Calculated properties

At the DFT (r2SCAN) level, the Li8TaO6(001) surface [P-1] shows a surface energy γ of 0.10 J/m^2.
According to r2SCAN+rVV10, BeTe [F-43m] has a net magnetization of 0.00 Bohr magnetons per atom.
According to DFT (r2SCAN), Hf2TaPbB4 [Immm] has a density ρ of 12.16 g/cm³, an atomisation energy per atom of 6.81 eV per atom and a total density of states (TDOS) at E_F of 0.171 per eV per atom.
At the DFT (r2SCAN) level, the dilute limit of Cu doping in ScZrW2MoC5 [P63mc] shows a Cu solution enthalpy of 1.94 eV, an enthalpy of dissolution per Cu atom at saturation of 1.94 eV, a Cu-induced volume change per dopant atom of 9.3 Å3 and a solution enthalpy difference (at saturation minus from the element) of 0.00 eV.